Computed values

Q: What does transition-state theory with Eckart tunneling on CCSD(T)//ωB97X-D3(BJ) give for the metathesis reaction BCl3 + AlH(CH3)2 → BHCl2 + Al(CH3)2Cl in the gas phase (remark: not checked against measurements; in ωB97M-V at 300 °C it's limited by collisions, so only an upper bound; overstated, as the saddle lies below the reactants)?
A: The log10(k_∞/cm³ molecule⁻¹ s⁻¹) at 100 °C is -9.5, the log10(k_∞/cm³ molecule⁻¹ s⁻¹) at 200 °C is -9.4, the log10(k_∞/cm³ molecule⁻¹ s⁻¹) at 300 °C is -9.4 and the log10(k_∞/cm³ molecule⁻¹ s⁻¹) at 400 °C is -9.3.

Q: What does PBE0-D3(BJ)//ωB97X-D3(BJ) give for the reaction Mo(C6H6)(g) + e⁻ → Mo⁻(g) + C6H6⁺(g) + e⁻ (remark: not checked against measurements)?
A: The thermodynamic energy threshold E_thr at 0 K is 9.65 eV.

Task: estimate the r²SCAN+rVV10 result for the 180° (010) wall between ferroelectric domains of Pca21 orthorhombic ZrO2 (tetragonal-like pattern retained with a half-cell shift of the polar layers, biaxial strain of +1% normal to the polar axis) (remark: not checked against measurements).
Answer: domain wall formation energy (DWE) 251.6 mJ/m², DW motion barrier for a uniform one-step displacement of the whole wall, O confined to its cation tetrahedron 54.5 mJ/m², intrinsic coercive field for rigid wall motion at 0 K, with O atoms staying within their cation tetrahedra 3.0 MV/cm, ΔP across the wall (O staying in its cation tetrahedron) 99.8 μC/cm² and lattice expansion perpendicular to the wall plane 8 pm

Q: What does HSE06 give for an iridium interstitial defect (Ir_i) in quartz (silicon(IV) oxide) [P3221] (charge +1, spin 1, about C2 symmetry, nucleus: O with 2 Si at 1.66 to 1.67 Å and 1 Ir at 2.08 Å, 2.08 Å from the atom with the most spin, mean of 2 alike)?
A: The principal component of A(¹⁷O) with the smallest absolute value is 0.66 MHz, the ¹⁷O A-tensor eigenvalue of intermediate magnitude is 0.71 MHz, the ¹⁷O A-tensor eigenvalue of largest magnitude is -1.62 MHz and the core correction A_1c to the ¹⁷O Fermi-contact hyperfine coupling is -0.26 MHz.

Q: What does r²SCAN+rVV10 give for wurtzite AlN with Sc on 45.8% of the cation sites (stress-free, one quasi-random Al26Sc22N48 cell) (remark: this method missed its lab check)?
A: The basal-plane high-frequency permittivity ε_∞,11, 3 ∥ c is 5.25 and the out-of-plane optical dielectric constant (parallel to c) is 5.54.

Task: estimate the r²SCAN+rVV10 result for wurtzite GaN with Y on 8.33% of the cation sites ((0001) film at -3% biaxial strain, one quasi-random Ga44Y4N48 cell, uniform polarization reversal through the layered hexagonal structure).
Answer: ferroelectric polarization P_s along c, half of the total reversal 2P_s 141.0 μC/cm², mean anion–cation relative displacement 1.383 Å and path-averaged effective charge of an anion -2.88 e

Task: estimate the transition-state theory on r²SCAN+rVV10 result for the reaction WCl5 → WCl4* + Cl* at a full inhibitor layer of acetic acid (bound by AcOH → C2H3O2* + ½ H2; 5.6 per nm²) on bare TiN(100) (1.78 nm² cell, gas at 10 Pa) (remark: not checked against measurements; a higher saddle may lie on the way; a product has no bond to the surface, and might desorb; each molecule is taken to wait as the bound ion; the adsorbed precursor is ionized, so this holds only at about one per cell; the product can fall back, so it assumes a further step that takes 1 s; with estimated vibrations).
Answer: log10 of the site-normalised net rate (s⁻¹) at 250 °C, parallel reactions not considered -26.7, log10 of the site-normalised net rate (s⁻¹) at 400 °C, parallel reactions not considered -24.0 and log10 of the site-normalised net rate (s⁻¹) at 550 °C, parallel reactions not considered -22.3

Q: What does r²SCAN on rescaled PBEsol geometries give for a substrate-free layer, 0.45 nm thick, parallel to the (111) plane of Pt (platinum) [Fm-3m] (2 ML, T = 300 K, I ∥ [1-21]) (remark: not checked against measurements)?
A: The ballistic conductance per unit width at E − E_F = -0.2 eV is 11.2 G₀/nm, the ballistic conductance per unit width at E − E_F = -0.1 eV is 11.7 G₀/nm, the ballistic conductance per unit width at E − E_F = +0.1 eV is 11.5 G₀/nm and the ballistic conductance per unit width at E − E_F = +0.2 eV is 9.25 G₀/nm.